formula; system; functional; remark; quadrupole coupling C_Q of ⁷¹Ga [MHz]
amorphous InGaZnO4; "Ga atom (bonded to 4 O; to 5 O without the defect; 2.92 Å from the defect) at an O vacancy holding one H (charge -1; as H on metal; the missing O was bonded to 1 Ga and 3 Zn; nearest metals Zn at 1.8 Å, Zn at 1.9 Å, Zn at 2.0 Å, Ga at 3.0 Å and In at 3.3 Å)"; LAK on r2SCAN geometries; "such values missed their lab check; a learned potential made the glass; it may ionize in a larger cell; metals trap two of the electrons, and in HSE06 such forms are almost never as stable as charge +1"; -24.5